NiHf3S6 (R-3) by Boltzmann transport with scattering in proportion to the density of states (r2SCAN's bands fitted to HSE06's, with spin-orbit coupling) => thermopower of the undoped material at 300 K with DOS-proportional scattering -52 μV/K, S (n-type, 10²⁰ cm⁻³, 300 K, τ ∝ 1/DOS) -42 μV/K, Seebeck coefficient α at 300 K for 10²⁰ cm⁻³ hole doping with relaxation time τ ∝ 1/DOS -48 μV/K
orthorhombic Ba₂Sr₄Ge₃N₄ (Ccce, No. 68), temperature: 300, bands: hse06 by Boltzmann transport with scattering in proportion to the density of states (r2SCAN's bands fitted to HSE06's, with spin-orbit coupling) => thermopower of the undoped material at 300 K with DOS-proportional scattering 200 μV/K
orthorhombic Y₂BiO₂ (Cmce, No. 64), temperature: 300, bands: hse06 by Boltzmann transport with scattering in proportion to the density of states (r2SCAN's bands fitted to HSE06's, with spin-orbit coupling) => thermopower of the undoped material at 300 K with DOS-proportional scattering 19 μV/K
orthorhombic La₂Sc₂O₅ (Imma, No. 74) by Boltzmann transport with scattering in proportion to the density of states (r2SCAN's bands fitted to HSE06's, with spin-orbit coupling) => thermopower of the undoped material at 300 K with DOS-proportional scattering 61 μV/K, S (n-type, 10²⁰ cm⁻³, 300 K, τ ∝ 1/DOS) -97 μV/K, Seebeck coefficient α at 300 K for 10²⁰ cm⁻³ hole doping with relaxation time τ ∝ 1/DOS 46 μV/K
GeAs3 (R-3m), temperature: 300, bands: hse06 by Boltzmann transport with scattering in proportion to the density of states (r2SCAN's bands fitted to HSE06's, with spin-orbit coupling) => thermopower of the undoped material at 300 K with DOS-proportional scattering 30 μV/K
orthorhombic ordered Sn₀.₇₅Ge₀.₂₅ (Pmn2₁, No. 31), temperature: 300, bands: hse06 by Boltzmann transport with scattering in proportion to the density of states (r2SCAN's bands fitted to HSE06's, with spin-orbit coupling) => thermopower of the undoped material at 300 K with DOS-proportional scattering 9 μV/K
orthorhombic RbInSn₃Ge₂ (Cmc2₁, No. 36), temperature: 300, bands: hse06 by Boltzmann transport with scattering in proportion to the density of states (r2SCAN's bands fitted to HSE06's, with spin-orbit coupling) => thermopower of the undoped material at 300 K with DOS-proportional scattering -165 μV/K
antiperovskite Ba₃SnO by Boltzmann transport with scattering in proportion to the density of states (r2SCAN's bands fitted to HSE06's, with spin-orbit coupling) => thermopower of the undoped material at 300 K with DOS-proportional scattering -5 μV/K, S (n-type, 10²⁰ cm⁻³, 300 K, τ ∝ 1/DOS) -31 μV/K, Seebeck coefficient α at 300 K for 10²⁰ cm⁻³ hole doping with relaxation time τ ∝ 1/DOS 12 μV/K
hexagonal germanium telluride (P6₃mc, No. 186) by Boltzmann transport with scattering in proportion to the density of states (r2SCAN's bands fitted to HSE06's, with spin-orbit coupling) => thermopower of the undoped material at 300 K with DOS-proportional scattering 49 μV/K, S (n-type, 10²⁰ cm⁻³, 300 K, τ ∝ 1/DOS) -33 μV/K, Seebeck coefficient α at 300 K for 10²⁰ cm⁻³ hole doping with relaxation time τ ∝ 1/DOS 7 μV/K
cubic Mg₃PbO (Pm3̄m, No. 221), temperature: 300, bands: hse06 by Boltzmann transport with scattering in proportion to the density of states (r2SCAN's bands fitted to HSE06's, with spin-orbit coupling) => thermopower of the undoped material at 300 K with DOS-proportional scattering -1 μV/K